Calculated properties

| crystal | symmetry | case | theory | remark | work function Φ [eV] |
|---|---|---|---|---|---|
| TiCoAgAl | P4mm | (110) surface, 16.1 Å film | rVV10 | - | 4.39 |
| NiCo2La6 | P-31m, trigonal | (11-20) face, film thickness 10.3 Å | AM05 | - | 1.79 |
| Zn2Sr | - | (10-11)-oriented film, ≈14 Å thick, Sr → Ca substitution at the outermost Sr sites | HISS | - | 2.94 |
| ordered Hf0.5Zr0.25Ti0.25N | R-3m, rhombohedral | (11-20) face, film thickness 7.9 Å | PBEsol | - | 3.24 |
| Fe7Ni3 | - | (100) film, about 13 Å thick ({110} on the underlying cubic axes), with Co for the outermost Fe | HSE06 | - | 4.26 |
| Zn2RuHf3 | P4/mmm, tetragonal | (110) face, film thickness 6.9 Å | r2SCAN | - | 4.33 |
| CuNiCo2 | R3m, rhombohedral | (11-20) face, film thickness 3.7 Å | HSE06 | doubtful | 4.21 |
| ScYAs | P4/nmm, tetragonal | (100) face, film thickness 10.2 Å | LDA | - | 3.55 |
| YPt2GaGe | P4/nmm | (100) surface, 6.2 Å film | r2SCAN | - | 4.13 |
| Al2Ru3Ti | Cmmm, orthorhombic | (010) face, film thickness 19.0 Å | LDA | - | 4.95 |
| Ga2Ni2Sr | - | (001)-oriented film, thickness ≈ 9 Å, indices referred to the ordered cell, Au substituted for the outermost Ni | SG4 | - | 4.06 |
| HfTiTe4 | P2/m | sheet, 2 layers | optB88-vdW | - | 5.08 |
| CoSn2 (cobalt distannide) | - | (100)-oriented film, ≈13 Å thick, Sn → Zr substitution at the outermost Sn sites | mBEEF | - | 2.91 |
| Zr4Cu3 | I4/mmm | (101) surface, 12.7 Å film | PBEsol | - | 3.37 |
| L12 TiIr3 | Pm-3m | (111) surface, 6.6 Å film | r2SCAN+rVV10 | - | 5.21 |
| Fe2BaSe4 | I4/m, tetragonal | (100) face, film thickness 11.5 Å | MVS | doubtful | 5.72 |
| Al2PtBa | Cmcm, orthorhombic | (001) face, film thickness 7.3 Å | rev-vdW-DF2 | - | 3.52 |
| HfTiAuN | Cmcm | (001) surface, 4.3 Å film | TM | - | 3.87 |
| Sb3Se4 | R-3m, rhombohedral | 2D sheet, number of layers: 1 | optB86b-vdW | doubtful | 4.66 |
| MnBiSe3 | P2_1/m, monoclinic | (010) face, film thickness 12.7 Å | PBEsol | - | 4.89 |
| TlHg | Pm-3m, cubic | (110) face, film thickness 10.6 Å | r2SCAN | doubtful | 3.72 |
| PtIrW2 | P4/mmm, tetragonal | (110) face, film thickness 7.7 Å | HSE12s | - | 4.71 |
| Sc2GeSe | R-3m, rhombohedral | (10-10) face, film thickness 4.4 Å | HSE06 | - | 3.52 |
| Ag3Au2 | C2/m, monoclinic | (001) face, film thickness 9.1 Å | vdW-DF-cx | - | 4.30 |